compound & space group & system & functional & remark & log₁₀ K$_{pair}$ at 100 °C (dilute-limit equilibrium ratio of pair concentration to the product of isolated-solute concentrations, all per host atom) & log₁₀ K$_{pair}$ at 400 °C (dilute-limit equilibrium ratio of pair concentration to the product of isolated-solute concentrations, all per host atom) \\
\hline
Cu (copper) & Fm$\bar{3}$m, cubic & Ag_Cu-C_i pair, supercell size: 108 sites & r2SCAN meta-GGA & not checked against measurements; only an order of magnitude, with no vibrational entropy & 2.2 & 1.8 \\